Simulation summary

ordered In0.25Al0.75P0.75Sb0.25 in P3m1, trigonal
functional: PBEsol
remark: without LO-TO splitting
highest-frequency Γ mode without LO–TO splitting: 443 cm^-1

V2Au in C2/m, -0.8% uniaxial strain along [001]
functional: r2SCAN
remark: without LO-TO splitting
highest-frequency Γ mode without LO–TO splitting: 307 cm^-1

Al3As2Sb in I-4m2
functional: PET-OMAD-S (machine-learned potential)
remark: without LO-TO splitting
highest-frequency Γ mode without LO–TO splitting: 359 cm^-1

InGa3AsBi3 in R3m, rhombohedral
functional: PBEsol
remark: without LO-TO splitting
highest-frequency Γ mode without LO–TO splitting: 233 cm^-1

ordered AlP0.4As0.4Sb0.2 in I-4m2, tetragonal
functional: PET-OMAD-S (machine-learned potential)
remark: without LO-TO splitting
highest-frequency Γ mode without LO–TO splitting: 429 cm^-1

Hf2Zr2S3Se5 in P3m1
functional: r²SCAN+D3(BJ)
remark: without LO-TO splitting
highest-frequency Γ mode without LO–TO splitting: 326 cm^-1

TaWMo2N4 in Amm2, orthorhombic
functional: PBEsol
remark: without LO-TO splitting
highest-frequency Γ mode without LO–TO splitting: 626 cm^-1

SrMgPd2Ga in I-4m2, tetragonal
functional: PET-OMAD-S (machine-learned potential)
remark: without LO-TO splitting
highest-frequency Γ mode without LO–TO splitting: 270 cm^-1

thallium(I) orthovanadate in Imm2, orthorhombic, -1.5% uniaxial strain along [100]
functional: r2SCAN
remark: without LO-TO splitting
highest-frequency Γ mode without LO–TO splitting: 835 cm^-1

δ-NbNi3, -0.8% biaxial strain in the (010) plane
functional: PBEsol
remark: without LO-TO splitting
highest-frequency Γ mode without LO–TO splitting: 279 cm^-1

CaFe2SiP in I4mm
functional: HSE06
remark: without LO-TO splitting
highest-frequency Γ mode without LO–TO splitting: 446 cm^-1

barium titanium selenide in P4mm, tetragonal
functional: WC
remark: without LO-TO splitting
highest-frequency Γ mode without LO–TO splitting: 260 cm^-1